First-principles data

With HSE06, we obtain for a (010)-oriented surface of CaRhBi (Pnma) (slab thickness = 7.0 Å) a density of states within about 0.2 eV of the Fermi level of 0.501 states/eV per atom.

With HSE06, we obtain for a (100)-oriented surface of YAuCuSi$_2$ (I$\bar{4}$m2) (slab thickness = 12.1 Å) a work function of 4.20 eV.

With HSE06, we obtain for LiScPdSn (F$\bar{4}$3m) a calculated smallest direct gap of 1.174 eV.

With MS2, we obtain for orthorhombic RuB$_2$ a density of states within about 0.4 eV of the Fermi level of 0.221 states/eV per atom.

Calculations on a neutral Fe vacancy in Sr2Fe2OSe2F2 (I4/mmm) (36-atom cell, from the pure elements) with HSE06 (remark: doubtful: it includes the strain energy of another functional's geometry) yield a defect formation energy of 2.22 eV.

Calculations on the (100) surface of alpha-V2O5 (Pmmn) (3.5 Å film) with PBEsol yield a surface energy of 0.41 J/m².

With rev-vdW-DF2, we obtain for a B-for-C substitution (B$_\text{C}$) (next to 1 Si and 3 Ti) in WTiSi$_3$C$_5$ (P3m1) (1/20 substitution) (remark: doubtful: the cells may differ in a second way, such as a distortion that only some of them made, so their differences needn't come from the stated change) a density of states within about 0.4 eV of the Fermi level of 0.241 states/eV per atom.

Calculations on a (010)-oriented surface of Mn$_2$TiS$_4$ (Cm) (slab thickness = 4.8 Å) with r²SCAN yield a net moment of 1.43 μB per atom.

With BLYP, we obtain for a neutral Ge-on-Sc antisite (Ge$_\text{Sc}$) in Sc$_2$HfPd$_3$Ge$_3$ (Amm2) (36 atoms/cell) a density of states within about 0.4 eV of the Fermi level of 0.508 states/eV per atom.

With r²SCAN, we obtain for a neutral vacancy on the Cr sublattice (V$_\text{Cr}$) in TaMo$_2$CrN$_2$ (P4mm) (24 atoms/cell) a mean outward shift of the defect site's first shell of neighbours of 0.100 Å and a largest shift of a host atom of 0.115 Å.

With r²SCAN, we obtain for a neutral vacancy on the Bi sublattice (V$_\text{Bi}$) in YAuBi$_2$ (P4/mmm) (32 atoms/cell) a mean outward shift of the defect site's first shell of neighbours of -0.134 Å and a largest shift of a host atom of 0.418 Å.

With MACE-MPA-0 (machine-learned potential), we obtain for ScNbN2 (P63/mmc) a volume of 11.0 Å³ per atom.

Calculations on a neutral Li interstitial (Li$_\text{i}$) in K$_5$AuI$_4$ (I4/mmm) (30-atom host supercell, chemical potentials taken from the elemental phases) with SevenNet-0 (machine-learned potential) yield a defect formation energy of -0.46 eV.

Calculations on a (100)-oriented surface of In$_2$GaAl$_2$Sb$_5$ (I$\bar{4}$m2) (slab thickness = 8.9 Å) with MS0 yield an ionization potential of 4.76 eV.

With MACE-MPA-0 (machine-learned potential), we obtain for Sc$_4$TaP$_4$N (Immm) a shear modulus (Hill average) of 83.08 GPa, a Young's modulus (Hill average) of 204.8 GPa, a highest zone-centre vibration of the computed cell of 374.2 cm⁻¹, a Poisson's ratio (Hill average) of 0.232, a longitudinal speed of sound in a polycrystal of 6.886 km/s and a transverse speed of sound in a polycrystal of 4.066 km/s.

When CV2 (P-3m1) is measured, a = 2.906, c = 4.597 Å (Mo2C type, pseudohexagonal). With r²SCAN, we obtain for CV2 (P-3m1) a lattice constant a of 2.876 Å and a lattice constant c of 4.502 Å.

Calculations on LaFeSi (P4/nmm) with MACE-MPA-0 (machine-learned potential) yield a volume of 19.5 Å³ per atom.

Calculations on MoFe$_3$Si$_2$ (P4/mmm) with PBEsol yield a calculated band gap of 0.00 eV.

With PET-OMat-S (machine-learned potential), we obtain for IrFe$_6$Ru$_2$ (Immm) a bulk modulus of 144 GPa.

With HSE06, we obtain for a (11$\bar{2}$0)-oriented surface of Ba$_2$NiP (R3m) (slab thickness = 6.1 Å) a work function of 2.05 eV.

Calculations on Cr$_3$Rh$_4$ (C2/m) with r²SCAN yield a bulk modulus of 266 GPa.

Calculations on a (001)-oriented surface of Rb$_2$Te$_5$ (C2/m) (slab thickness = 5.1 Å) with PET-MAD-S 1.6 (machine-learned potential) yield a surface energy of 0.17 J/m².

With PBEsol, we obtain for Ti$_3$TaRu$_2$ (P4/mmm) a calculated band gap of 0.00 eV.

With HSE06, we obtain for SrPdZnGe$_2$ (I$\bar{4}$m2) (remark: doubtful: it includes the strain energy of another functional's geometry) an energy of formation of -0.61 eV per atom.

With PBEsol, we obtain for ordered AlAs$_{0.875}$Sb$_{0.125}$ (Cm) a lattice constant a of 13.44 Å, a lattice constant b of 4.058 Å and a lattice constant c of 14.04 Å.

Calculations on a (110)-oriented surface of Ca$_4$ZrPd$_5$ (P4/mmm) (slab thickness = 9.7 Å) with PBEsol (remark: doubtful) yield a density of states within about 0.2 eV of the Fermi level of 0.534 states/eV per atom.

Calculations on a neutral Co-on-Ru antisite (Co$_\text{Ru}$) in RuCo$_2$Cu (P4/mmm) (32-atom host supercell, chemical potentials taken from the elemental phases) with MACE-MPA-0 (machine-learned potential) yield a defect formation energy of -0.39 eV.

Calculations on Cs$_2$CuMnI$_5$Cl (Fmm2) with HSE06 yield a calculated band gap of 0.52 eV.

With r2SCAN+D3(BJ), we obtain for a neutral O vacancy (next to 3 Al) in CdAl2SnO6 (P-3m1) (30-atom cell) a calculated gap between filled and empty levels of 0.141 eV.

With r²SCAN, we obtain for a Ti-for-Ta substitution (Ti$_\text{Ta}$) (next to 7 Mo and 7 Ta) in Ta$_3$Mo$_2$ (R$\bar{3}$m) (1/21 substitution) a density of states within about 0.4 eV of the Fermi level of 0.764 states/eV per atom.

Calculations on a Ga-for-Sb substitution (Ga$_\text{Sb}$) in La$_2$YSb$_2$ (P4/mbm) (1/16 substitution) with SG4 yield a density of states within about 0.4 eV of the Fermi level of 0.896 states/eV per atom.

With PBEsol, we obtain for EuIn$_2$ (Imma) a calculated band gap of 0.00 eV.